DFT results

Tersoff (force field) predicts that GeSi3 in P3m1 (-1% biaxial strain in the (10-10) plane) has an energy relative to the unstrained cell of 2.486 meV/atom and a mean in-plane stress, positive in tension of -1.945 GPa.
rev-vdW-DF2 gives GeO8Sn7 in Cm an energy of formation of -1.31 eV per atom.
LDA gives zirconium dioxide in C2/m an energy of formation of -3.81 eV per atom. Experimentally, ZrO2 (baddeleyite, P21/c) has a formation enthalpy of -1100.6 kJ/mol.
PET-MAD-S 1.6+D3(BJ) (machine-learned potential) predicts that InGa3Se4 in P3m1 has a volume of 25.5 Å³ per atom.
MACE-MPA-0 (machine-learned potential) gives GaN2Sc in P4/mmm a bulk modulus of 192 GPa.
PBEsol predicts that SSeZn2 in R3m (-0.8% uniaxial strain along [0001]) has a lattice constant a of 3.895 Å, a lattice constant c of 18.91 Å, a density of 4.847 g/cm³, a mean distance to the nearest neighbour of 2.346 Å, a shortest distance from S to its first shell of neighbours of 2.311 Å and a longest distance from S to its first shell of neighbours of 2.354 Å.
mBJ predicts that MgZnS2 in Cm has a mean electron mass of 0.31 electron masses.
PET-OMat-S (machine-learned potential) gives AlAs2Bi2In3 in Cm a bulk modulus of 40 GPa.
PET-OMAD-S (machine-learned potential) predicts that N2TaV in P3m1 has an energy of formation of -1.01 eV per atom.
LDA gives AlBN2 in Amm2 a theoretical band gap of 2.32 eV.
HSE06 gives an ultrathin sheet of S3SeZr2 a theoretical smallest direct gap of 1.729 eV.
PBE predicts that NbVZn6 in P4/mmm (+1.5% biaxial strain in the (001) plane) has a density of states within about 0.2 eV of the Fermi level of 0.455 states/eV per atom, an energy relative to the unstrained cell of 3.119 meV/atom and a mean in-plane stress, positive in tension of 2.648 GPa.